Within GGA-PBEsol, randomly located aluminum vacancy defects (V_Al) in cubic RuAl (ruthenium aluminide) (Pm-3m) (defect site fraction 6.1/100 overall, 12% on Al sites, spin-polarized with FM initial guess) (remark: relaxed without spin) is found to have a d_min(Al–Al) of 2.67 Å, a smallest separation between any aluminum atom and its nearest ruthenium neighbour of 2.43 Å and a d_min(Ru–Ru) of 2.27 Å.